When a surface Zn atom (bonded to 3 O, and to F of the adsorbate; 1.4 Å below the adsorbate-free surface's top heavy atom) beside reacted NF3 (split into FNO (with O from the slab, with no bond to the surface), F (on Ga and Zn) and F (on Ga)) on a-InGaZnO4 functionalized with OH at 6.9 groups/nm² (areal coverage of 0.86 per square nanometer) is calculated with HSE06 ΔSCF on r2SCAN+rVV10 geometries (remark: its lab check passed, but had no case like this; one small patch, and a learned potential made the glass; the surface is metastable, as it has a lower form; its calibration, in a metal, may not carry over; other products may be lower), the BE(Zn 2p3/2) relative to E_vac of the surface prior to adsorption (single-line experimental calibration) is 1026.78 eV.
When the point defect Al_Hf in monoclinic hafnium oxide (P21/c) (charge 0, spin 1/2, about C1 symmetry, nucleus: O with 1 Al at 2.10 Å and 2 Hf at 2.29 Å, with the most spin) is calculated with DD-PBE0 on HSE06 geometries (remark: a lower, rearranged state exists), the isotropic hyperfine parameter a for ¹⁷O is -47.6 MHz, the ¹⁷O anisotropic hfi parameter (A∥ − a)/2 is -126 MHz, the electric quadrupole interaction constant eQV_zz/h of O-17 is -14.2 MHz and the spin density integrated over the atom's Voronoi cell is 0.862 electrons.
When a Ga atom (bonded to 4 O; 3.23 Å from the defect) at interstitial H (charge -1; as a hydroxyl; nearest metals Zn at 2.4 Å, Zn at 2.5 Å, In at 2.6 Å, In at 2.8 Å and In at 3.0 Å) in amorphous oxide with a metal composition of In:Ga:Zn = 2:1:1 is calculated with r²SCAN (remark: not checked against measurements; a learned potential made the glass; metals trap two of the electrons, and in HSE06 such forms are almost never as stable as charge +1; without the cell's charged background, about 0.2 eV higher per unit of positive charge; with the core hole its sign may differ), the ΔEB(Ga 1s, initial state) with respect to the pristine-film Ga average is 0.19 eV and the Ga 1s BE shift (initial state only, same atom, defective minus pristine) is 0.07 eV.
We ran RPBE//rev-vdW-DF2 on the reaction cyclo[CH(SiI2)CHCHCHCH]* → cyclo[CH(SiI)CHCHCHCH]* + I* on Si-terminated hexagonal MoSi2(10-11) (remark: the surface itself rearranges; no saddle, as the path falls straight to the products) and found that its E_max(proposed path) − E(adsorbed reactant) is 0.48 eV.
When a slab model of the monoclinic ZrO2 (-111) surface (P21/c, free-standing, 5 cation layers) (after adsorption of 1 NH3 per 44 Å² on each of the two surfaces) is calculated with r2SCAN+rVV10 (remark: not checked against measurements), the distance between cation planes 1 and 2, counting inward from the surface (average of top and bottom faces) is 3.167 Å and the distance between cation planes 2 and 3, counting inward from the surface (average of top and bottom faces) is 3.157 Å.
When boron-doped wurtzite AlN (8.33% of cation sites) ((0001) film, in-plane biaxial strain -2%, a single quasi-random Al44B4N48 configuration) is calculated with GGA-PBEsol (remark: the same calculation in r2SCAN+rVV10 missed its lab check), the ion-clamped dielectric constant perpendicular to c is 4.57 and the electronic dielectric constant along [0001] is 4.85.
We ran r2SCAN+rVV10 on the reaction O-H* + BuCCH → O-(BuCCH·H)* (BuCCH = 1-hexyne) on amorphous SiO2 with 4.1 OH per 100 Å² of surface (1.45 nm² surface unit cell) (remark: one patch of a glass that a learned potential made; the slab has a lower form) and found that its dTS(H–C) of the bond formed in the reaction is 1.16 Å, its dTS(C–O) of the bond formed in the reaction is 2.35 Å, its O–H separation at the saddle point for the bond that breaks is 1.58 Å, its lower limit on the imaginary-mode wavenumber at the TS is 270 cm^-1 and its ZPE correction to the transition-state energy, relative to the separated reactants is -0.09 eV.
We ran CCSD(T)//ωB97X-D3(BJ) on the gas-phase ion-pair formation e⁻ + EtCOMe → CH3CHC(O)CH3⁺ (rearranged) + H⁻ + e⁻ (parent molecule: 2-butanone) (remark: not checked against measurements) and found that its thermodynamic threshold (T = 0 K) is 10.11 eV.